Simulation summary

We ran rev-vdW-DF2 on the band of the bend of OH bonded to Si (mixed with the Si-O stretch of OH bonded to Si; 6 modes per cell) at the reacting site after the step O-H* + MoOCl4 → O-MoOCl3* + HCl on (101)-oriented alpha-cristobalite SiO₂ with 4.9 Q3 Si-OH surface sites per nm² (A_cell = 1.6 nm²) (remark: such values missed their lab check in r2SCAN+rVV10; the product may have lower forms) and found that its intensity-weighted mean harmonic frequency is 882 cm^-1.
We ran r²SCAN+rVV10 on the band of the antisymmetric stretch of H bonded to two Si (one mode per cell) at the reacting site after the step SiH2CH3* → SiH* + CH4(g) (at two bonded surface atoms (Si-SiH2CH3 and Si-H)) on otherwise hydrogen-terminated Si(110) surface (A_cell = 1.3 nm²) (remark: the product may have lower forms) and found that its harmonic vibrational frequency is 1567 cm^-1 and its harmonic vibrational frequency upon H-to-D isotopic substitution is 1108 cm^-1.